Calculated properties

| Compound | Case | Theory | Remark | Result |
|---|---|---|---|---|
| H interstitial near the amorphous HfO2/amorphous InGa3Zn2O8 interface | 3.4 Å from interface 2 in a-HfO2, bonded to 1 O for q = +1 and to 2 Hf for q = -1 | HSE06 | one site in one model; one charge is only metastable; this method missed its lab check | +1/0 CTL referenced to the VBM of amorphous InGa3Zn2O8 5.27 eV; trap depth below the conduction band of amorphous InGa3Zn2O8, +1/0 transition -2.41 eV; +1/0 CTL referenced to the VBM of amorphous HfO2 5.19 eV; trap depth below the conduction band of amorphous HfO2, +1/0 transition 0.37 eV; +1/-1 CTL referenced to the VBM of amorphous InGa3Zn2O8 3.65 eV; trap depth below the conduction band of amorphous InGa3Zn2O8, +1/-1 transition -0.79 eV |
| an O vacancy near the interface of amorphous Al2O3 on amorphous InGa3Zn2O8 | 2.4 Å into the amorphous InGa3Zn2O8 from interface 1, at a site bonded to 2 Ga + 2 Zn | r2SCAN | one site in one model; one charge is only metastable; the glass itself may hold the carrier; includes a wider rearrangement of the stack; not converged with the cell's size; a lower structure may be missing; the same calculation in HSE06 missed its lab check | +2/+1 CTL referenced to the VBM of amorphous InGa3Zn2O8 2.02 eV; +2/0 CTL referenced to the VBM of amorphous InGa3Zn2O8 1.76 eV |